[PBE0] Be3HgS4 (P-43m): calculated E_g (direct) = 4.110 eV, shear modulus (VRH average) = 43.07 GPa, Hill Young's modulus E_H = 110.9 GPa, C11 = 130.9 GPa, C12 = 64.88 GPa, C44 = 51.48 GPa
[PET-OMat-S (machine-learned potential)] tetragonal NiCo3 (No. 123): shear modulus (VRH average) = 96.29 GPa, Hill Young's modulus E_H = 243.5 GPa, ν_H = 0.264, longitudinal sound velocity v_l (polycrystalline) = 5.770 km s⁻¹, aggregate shear-wave velocity V_S = 3.266 km s⁻¹, θ_D^el = 488.8 K